First-principles data

compound	system	functional	remark	result
amorphous Ga-Zn oxide (Ga:Zn = 5:1)	O atom (neighbours Ga at 1.89 Å (which has 4 O), Ga at 1.93 Å (4 O), Ga at 1.94 Å (4 O); 2.22 Å from the defect) at an O vacancy (charge +2; the missing O was bonded to 3 Ga; nearest metals Ga at 2.2 Å, Ga at 2.3 Å, Ga at 2.4 Å, Ga at 2.9 Å and Ga at 3.3 Å)	r2SCAN with a full core hole	such values missed their lab check; a learned potential made the glass	O K-edge XANES onset shift (same atom, with defect minus without) 0.33 eV; shift in the center of gravity of the O K-edge absorption relative to the same atom without the defect -0.47 eV
a-InGaZnO4 at a low density of 5.24 g/cm³	O atom (of a hydroxyl; neighbours Zn at 2.11 Å (which has 4 O), In at 2.28 Å (6 O), In at 2.37 Å (6 O); H at 0.975 Å; 0.97 Å from the defect) at interstitial H (charge +1; as a hydroxyl; nearest metals Zn at 2.5 Å, Zn at 2.5 Å, In at 2.8 Å, In at 2.8 Å and Ga at 2.9 Å)	r2SCAN with a full core hole	such values missed their lab check; a learned potential made the glass; includes a lasting rearrangement of the glass	O K-edge XANES onset shift (same atom, with defect minus without) 1.77 eV; shift in the center of gravity of the O K-edge absorption relative to the same atom without the defect 0.91 eV
a-In–Ga–Zn–O with cation ratio In:Ga:Zn = 2:1:2	O atom (of a hydroxyl; neighbours Zn at 1.99 Å (which has 4 O), Ga at 2.05 Å (6 O), Zn at 2.08 Å (5 O); H at 0.969 Å; 0.97 Å from the defect) at interstitial H (charge +1; as a hydroxyl; nearest metals Zn at 2.3 Å, Ga at 2.5 Å, Zn at 2.5 Å, In at 2.7 Å and Ga at 2.9 Å)	r2SCAN with a full core hole	such values missed their lab check; a learned potential made the glass	O K-edge XANES onset shift (same atom, with defect minus without) 1.05 eV; shift in the center of gravity of the O K-edge absorption relative to the same atom without the defect 0.79 eV
a-In-Ga-O (cation ratio In:Ga = 1:2)	O atom (neighbours Ga at 1.88 Å (which has 5 O), In at 2.06 Å (6 O), In at 2.17 Å (6 O); 3.12 Å from the defect) at an O vacancy (charge 0; the missing O was bonded to 3 Ga; nearest metals Ga at 1.5 Å, Ga at 1.5 Å, Ga at 2.4 Å, Ga at 3.0 Å and Ga at 3.0 Å)	LAK with a full core hole on r2SCAN geometries	such values missed their lab check; a learned potential made the glass	O K-edge XANES onset shift (same atom, with defect minus without) -0.67 eV; shift in the center of gravity of the O K-edge absorption relative to the same atom without the defect 0.42 eV
a-In-Zn-O (cation ratio In:Zn = 2:1)	O atom (of a hydroxyl; neighbours In at 2.19 Å (which has 6 O), In at 2.23 Å (5 O), In at 2.23 Å (5 O); H at 0.986 Å; 0.99 Å from the defect) at interstitial H (charge +1; as a hydroxyl; nearest metals Zn at 2.3 Å, In at 2.6 Å, In at 2.7 Å, In at 2.7 Å and In at 2.8 Å)	r2SCAN with a full core hole	such values missed their lab check; a learned potential made the glass; the structure isn't a minimum in HSE06	O K-edge XANES onset shift (same atom, with defect minus without) 1.72 eV; shift in the center of gravity of the O K-edge absorption relative to the same atom without the defect 1.00 eV
a-In–Ga–Zn–O with cation ratio In:Ga:Zn = 1:4:1	hydroxyl's O at interstitial H (charge +1)	r2SCAN with a full core hole	such values missed their lab check; a learned potential made the glass; some sites include a lasting rearrangement of the glass	shift in the O K-edge absorption threshold from that of the same atom with no defect, average of the 6 sites with bonds to 1 indium and 1 gallium atoms 1.98 eV; shift in the O K-edge absorption threshold from that of the same atom with no defect, average of the 3 sites with bonds to 1 indium and 2 gallium atoms 1.80 eV; ΔE_onset(O K-edge), defect minus pristine at the same atom, mean of 4 sites bonded to 1 In, 1 Ga and 1 Zn 1.96 eV; shift in the centre of gravity of the O K-edge absorption with respect to the same atom in the absence of the defect, mean across 32 sites 0.88 eV; shift in the center of gravity of the O K-edge absorption spectrum relative to the same atom in the defect-free structure, lowest value among 32 sites 0.29 eV; first-moment (centroid) shift ΔE of the O K-edge absorption versus the same atom in the defect-free host, highest of 32 sites 1.49 eV
a-In–Ga–Zn–O with cation ratio In:Ga:Zn = 1:1:4	O atom (of a hydroxyl; neighbours Ga at 1.92 Å (which has 5 O), Zn at 2.00 Å (4 O), In at 2.35 Å (6 O); H at 1.008 Å; 1.01 Å from the defect) at interstitial H (charge +1; as a hydroxyl; nearest metals Zn at 2.4 Å, Ga at 2.4 Å, Zn at 2.6 Å, In at 2.7 Å and Ga at 2.8 Å)	LAK with a full core hole on r2SCAN geometries	such values missed their lab check; a learned potential made the glass; includes a lasting rearrangement of the glass	O K-edge XANES onset shift (same atom, with defect minus without) 2.02 eV; shift in the center of gravity of the O K-edge absorption relative to the same atom without the defect 0.94 eV
a-Ga-Zn-O (cation ratio Ga:Zn = 2:1)	O atom (neighbours Ga at 1.87 Å (which has 3 O), Ga at 1.88 Å (5 O), Ga at 1.98 Å (5 O); 3.06 Å from the defect) at an O vacancy (charge 0; the missing O was bonded to 3 Ga; nearest metals Ga at 1.4 Å, Ga at 1.6 Å, Ga at 2.0 Å, Zn at 3.4 Å and Ga at 3.5 Å)	LAK with a full core hole on r2SCAN geometries	such values missed their lab check; a learned potential made the glass	O K-edge XANES onset shift (same atom, with defect minus without) -1.01 eV; shift in the center of gravity of the O K-edge absorption relative to the same atom without the defect 0.13 eV
a-In–Ga–Zn–O with cation ratio In:Ga:Zn = 5:1:6	O atom (of a hydroxyl; neighbours Zn at 2.05 Å (which has 4 O), In at 2.18 Å (6 O), In at 2.22 Å (5 O); H at 1.020 Å; 1.02 Å from the defect) at interstitial H (charge +1; as a hydroxyl; nearest metals Zn at 2.2 Å, In at 2.5 Å, Zn at 2.5 Å, In at 2.5 Å and In at 2.6 Å)	LAK with a full core hole on r2SCAN geometries	such values missed their lab check; a learned potential made the glass	O K-edge XANES onset shift (same atom, with defect minus without) 1.64 eV; shift in the center of gravity of the O K-edge absorption relative to the same atom without the defect 0.95 eV
a-In-Zn-O (cation ratio In:Zn = 1:3)	O atom (of a hydroxyl; neighbours Zn at 1.94 Å (which has 4 O), In at 2.07 Å (6 O); H at 1.001 Å; 1.0 Å from the defect) at interstitial H (charge +1; as a hydroxyl; nearest metals Zn at 2.4 Å, Zn at 2.5 Å, In at 2.6 Å, In at 2.9 Å and Zn at 2.9 Å)	r2SCAN with a full core hole	such values missed their lab check; a learned potential made the glass; includes a lasting rearrangement of the glass	O K-edge XANES onset shift (same atom, with defect minus without) 1.85 eV; shift in the center of gravity of the O K-edge absorption relative to the same atom without the defect 1.01 eV
amorphous In-Zn oxide (In:Zn = 5:1)	O atom (neighbours In at 2.06 Å (which has 5 O), In at 2.16 Å (5 O), In at 2.32 Å (6 O); 2.36 Å from the defect) at an O vacancy (charge +2; the missing O was bonded to 4 In; nearest metals In at 2.1 Å, In at 2.2 Å, In at 2.4 Å, In at 2.8 Å and In at 3.6 Å)	r2SCAN with a full core hole	such values missed their lab check; a learned potential made the glass	O K-edge XANES onset shift (same atom, with defect minus without) -1.16 eV; shift in the center of gravity of the O K-edge absorption relative to the same atom without the defect 0.52 eV
a-Ga-Zn-O (cation ratio Ga:Zn = 1:5)	O atom (of those within 4 Å) whose 1s level changes most at an O vacancy (charge 0)	LAK with a full core hole on r2SCAN geometries	such values missed their lab check; a learned potential made the glass; some sites include a lasting rearrangement of the glass	highest value over 28 sites of the oxygen K-edge X-ray absorption onset shift, referenced to the same atom without the defect -0.05 eV; 1σ width of the distribution of O K-edge absorption onset shifts over 28 sites 0.18 eV; shift in the O K-edge absorption threshold from that of the same atom with no defect, average of the 8 sites with bonds to 1 gallium and 2 zinc atoms -0.33 eV; shift in the O K-edge absorption threshold from that of the same atom with no defect, average of the 6 sites with bonds to 1 gallium and 3 zinc atoms -0.34 eV; shift of the O K-edge absorption onset relative to the same atom without the defect, mean over the 3 sites bonded to 3 Zn -0.31 eV; shift of the O K-edge absorption onset relative to the same atom without the defect, mean over the 9 sites bonded to 4 Zn -0.17 eV
a-In–Ga–Zn–O with cation ratio In:Ga:Zn = 2:1:3	O atom (neighbours Zn at 1.98 Å (which has 4 O), Zn at 1.98 Å (4 O), Zn at 2.09 Å (4 O), In at 2.10 Å (5 O); 2.54 Å from the defect) at an O vacancy (charge +2; the missing O was bonded to 1 In, 1 Ga and 2 Zn; nearest metals Zn at 2.1 Å, Zn at 2.3 Å, In at 2.4 Å, Ga at 2.4 Å and Zn at 3.3 Å)	r2SCAN with half a core hole	such values missed their lab check; a learned potential made the glass	O K-edge XANES onset shift (same atom, with defect minus without) -0.41 eV; shift in the center of gravity of the O K-edge absorption relative to the same atom without the defect 0.05 eV
amorphous In-Ga-Zn oxide (In:Ga:Zn = 1:1:2)	O atom (neighbours Zn at 1.98 Å (which has 4 O), Zn at 2.00 Å (4 O), In at 2.15 Å (5 O), In at 2.25 Å (6 O); 2.56 Å from the defect) at an O vacancy (charge 0; the missing O was bonded to 1 In and 2 Zn; nearest metals Zn at 1.6 Å, Zn at 1.6 Å, In at 2.1 Å, Zn at 2.8 Å and In at 3.0 Å)	LAK with a full core hole on r2SCAN geometries	such values missed their lab check; a learned potential made the glass	O K-edge XANES onset shift (same atom, with defect minus without) -0.62 eV; shift in the center of gravity of the O K-edge absorption relative to the same atom without the defect -0.21 eV
a-In–Ga–Zn–O with cation ratio In:Ga:Zn = 1:2:1	O atom (neighbours Ga at 1.89 Å (which has 4 O), Ga at 1.94 Å (5 O), Ga at 1.95 Å (4 O); 3.29 Å from the defect) at an O vacancy (charge +2; the missing O was bonded to 1 In and 2 Ga; nearest metals Ga at 2.1 Å, Ga at 2.3 Å, In at 3.2 Å, In at 3.4 Å and Ga at 3.5 Å)	r2SCAN with a full core hole	such values missed their lab check; a learned potential made the glass; the structure isn't a minimum in HSE06; includes a lasting rearrangement of the glass	O K-edge XANES onset shift (same atom, with defect minus without) 0.28 eV; shift in the center of gravity of the O K-edge absorption relative to the same atom without the defect 0.09 eV
a-In–Ga–Zn–O with cation ratio In:Ga:Zn = 1:3:6	O atom (neighbours Ga at 1.92 Å (which has 4 O), Ga at 2.00 Å (4 O), Zn at 2.06 Å (4 O), Zn at 2.26 Å (4 O); 2.39 Å from the defect) at an O vacancy (charge +2; the missing O was bonded to 1 Ga and 3 Zn; nearest metals Ga at 2.0 Å, Zn at 2.1 Å, Zn at 2.7 Å, Zn at 2.8 Å and Ga at 3.4 Å)	r2SCAN with a full core hole	such values missed their lab check; a learned potential made the glass	O K-edge XANES onset shift (same atom, with defect minus without) 0.30 eV; shift in the center of gravity of the O K-edge absorption relative to the same atom without the defect -0.28 eV
amorphous In-Ga-Zn oxide (In:Ga:Zn = 3:1:1)	O atom (neighbours In at 2.12 Å (which has 4 O), In at 2.13 Å (4 O), In at 2.28 Å (6 O), In at 2.40 Å (6 O); 2.31 Å from the defect) at an O vacancy (charge +2; the missing O was bonded to 2 In and 2 Zn; nearest metals Zn at 2.1 Å, In at 2.2 Å, In at 2.4 Å, Zn at 3.1 Å and In at 3.8 Å)	r2SCAN with a full core hole	such values missed their lab check; a learned potential made the glass	O K-edge XANES onset shift (same atom, with defect minus without) -0.66 eV; shift in the center of gravity of the O K-edge absorption relative to the same atom without the defect -0.34 eV
amorphous In-Ga-Zn oxide (In:Ga:Zn = 4:1:1)	O atom (of a hydroxyl; neighbours Ga at 1.98 Å (which has 4 O), Zn at 2.05 Å (4 O), In at 2.23 Å (6 O); H at 1.023 Å; 1.02 Å from the defect) at interstitial H (charge +1; as a hydroxyl; nearest metals Zn at 2.4 Å, Ga at 2.5 Å, In at 2.6 Å, In at 2.8 Å and In at 2.9 Å)	r2SCAN with a full core hole	such values missed their lab check; a learned potential made the glass	O K-edge XANES onset shift (same atom, with defect minus without) 1.88 eV; shift in the center of gravity of the O K-edge absorption relative to the same atom without the defect 1.20 eV
a-In-Ga-O (cation ratio In:Ga = 1:5)	O atom (neighbours Ga at 1.86 Å (which has 4 O), Ga at 1.92 Å (5 O), In at 2.12 Å (5 O); 3.59 Å from the defect) at an O vacancy (charge 0; the missing O was bonded to 1 In and 2 Ga; nearest metals Ga at 1.5 Å, In at 1.8 Å, Ga at 2.3 Å, Ga at 3.2 Å and Ga at 3.4 Å)	LAK with a full core hole on r2SCAN geometries	such values missed their lab check; a learned potential made the glass	O K-edge XANES onset shift (same atom, with defect minus without) -0.25 eV; shift in the center of gravity of the O K-edge absorption relative to the same atom without the defect 0.27 eV
a-In–Ga–Zn–O with cation ratio In:Ga:Zn = 2:1:1	O atom (neighbours Zn at 1.96 Å (which has 4 O), In at 2.12 Å (6 O), In at 2.22 Å (6 O), In at 2.32 Å (5 O); 2.15 Å from the defect) at an O vacancy (charge 0; the missing O was bonded to 3 In and 1 Zn; nearest metals In at 1.8 Å, Zn at 2.1 Å, In at 2.3 Å, In at 2.3 Å and Ga at 3.3 Å)	LAK with a full core hole on r2SCAN geometries	such values missed their lab check; a learned potential made the glass	O K-edge XANES onset shift (same atom, with defect minus without) -0.32 eV; shift in the center of gravity of the O K-edge absorption relative to the same atom without the defect 0.05 eV
a-In-Zn-O (cation ratio In:Zn = 1:2)	O atom (neighbours Zn at 1.94 Å (which has 4 O), Zn at 1.97 Å (3 O), Zn at 2.07 Å (4 O), Zn at 2.17 Å (5 O); 2.73 Å from the defect) at an O vacancy (charge +2; the missing O was bonded to 1 In and 3 Zn; nearest metals Zn at 2.0 Å, Zn at 2.2 Å, In at 2.4 Å, Zn at 2.7 Å and Zn at 3.3 Å)	r2SCAN with a full core hole	such values missed their lab check; a learned potential made the glass; includes a lasting rearrangement of the glass	O K-edge XANES onset shift (same atom, with defect minus without) -0.27 eV; shift in the center of gravity of the O K-edge absorption relative to the same atom without the defect 0.11 eV
a-In-Ga-O (cation ratio In:Ga = 2:1)	O atom (of a hydroxyl; neighbours In at 2.17 Å (which has 6 O), In at 2.19 Å (6 O), In at 2.24 Å (6 O); H at 1.013 Å; 1.01 Å from the defect) at interstitial H (charge +1; as a hydroxyl; nearest metals In at 2.4 Å, In at 2.6 Å, In at 2.7 Å, In at 2.7 Å and Ga at 2.9 Å)	r2SCAN with a full core hole	such values missed their lab check; a learned potential made the glass	O K-edge XANES onset shift (same atom, with defect minus without) 2.01 eV; shift in the center of gravity of the O K-edge absorption relative to the same atom without the defect 1.07 eV
non-crystalline In2O3	O atom (of those within 4 Å) whose 1s level changes most at an O vacancy (charge 0)	r2SCAN with half a core hole	such values missed their lab check; a learned potential made the glass; most sites may ionize in a larger cell; some sites aren't minima in HSE06; some sites include a lasting rearrangement of the glass	average defect-induced shift in the oxygen K-edge absorption onset over 21 sites, each referenced to the same atom without the defect -0.40 eV; lowest value over 21 sites of the oxygen K-edge X-ray absorption onset shift, referenced to the same atom without the defect -0.98 eV; highest value over 21 sites of the oxygen K-edge X-ray absorption onset shift, referenced to the same atom without the defect 0.20 eV; 1σ width of the distribution of O K-edge absorption onset shifts over 21 sites 0.34 eV; shift of the O K-edge absorption onset relative to the same atom without the defect, mean over the 8 sites bonded to 3 In -0.40 eV; shift of the O K-edge absorption onset relative to the same atom without the defect, mean over the 13 sites bonded to 4 In -0.40 eV